First-principles data

We ran r2SCAN+U on monoclinic Fe6O7 in P2_1/c, #14 and found that its average volume per atom is 10.2 Å3/atom.
When rhombohedral YInN2 in R-3m, #166 is calculated with r2SCAN, the average volume per atom is 13.6 Å3/atom.